- TiFeP(10-10) surface [P-62m], d_slab = 5.1 Å: PBEsol average DOS within approximately ±0.2 eV of the Fermi level 1.070 states/eV per atom, DOS spin polarization near EF -27.78 %, largest on-site spin moment 1.976 μ_B
- RuAl2 [I4/mmm], Sb(Ru), sublattice concentration 1/9: PBEsol+SOC (remark: doubtful: the moment doesn't fit the electron count, so bands are partly filled on this k-mesh) net spin magnetization integrated over the cell 0.838 μ_B, largest on-site spin moment 0.152 μ_B, maximum absolute local orbital moment 0.001 μ_B
- B2 iron monosilicide, Ag(Fe), Ag doping level: 3.7%: r2SCAN+rVV10 (remark: doubtful) average DOS within approximately ±0.4 eV of the Fermi level 0.449 states/eV per atom
- MgHgI2 [R-3m]: PBEsol volume 41 A^3/atom
- La3CuGeS7 [P63], P substituting for S (site 2 of 3), 1 in 14: PBEsol (remark: doubtful: the moment doesn't fit the electron count, so bands are partly filled on this k-mesh) net spin magnetization integrated over the cell 0.724 μ_B, largest on-site spin moment 0.178 μ_B
- K3BAs2 [C2/c]: LDA calculated maximum bandgap in the neighbourhood of the Fermi energy 1.147 eV, calculated E_gap (HOMO-LUMO) 1.147 eV
- Ta3ZnC2 [P63/mmc], N substituting for C, 1 in 16: PBEsol average DOS within approximately ±0.4 eV of the Fermi level 0.402 states/eV per atom
- Sc4PdCu2Ga [R-3m]: r²SCAN a 4.636 Å, lattice parameter c 22.77 Å
- Ag2Te2Se(1 0 0) surface [C2/m], d_slab = 10.4 Å: r²SCAN surface energy per unit area 0.4 J/m²
- Ag8Cu(1 0 0) surface [P-1], d_slab = 9.4 Å: TM WF 4.2 eV
- Sc6AgTe2 [P-62m]: PBEsol incompressibility 78 GPa
- In2PSb(1 1 0) surface [I-42d], d_slab = 8.8 Å: HISS calculated band gap 1.8 eV
- Sc6Al2CO [Fm-3m], Ga substituting for Al, 1 in 8: r²SCAN a 8.860 Å, average of the 12 shortest interatomic distances from the doping site 3.127 Å, relative change in mean atomic volume -0.285 %
- TiPdCuIn [F-43m], neutral In(Cu), 32-atom supercell: PBEsol average DOS within approximately ±0.4 eV of the Fermi level 0.445 states/eV per atom
- Ti2Ta2Zn(0 1 0) surface [Fmmm], d_slab = 4.3 Å: r²SCAN average DOS within approximately ±0.2 eV of the Fermi level 1.393 states/eV per atom
- HNiOCl(0 1 0) surface [R3m], d_slab = 9.7 Å: PBEsol surface energy per unit area 0.4 J/m²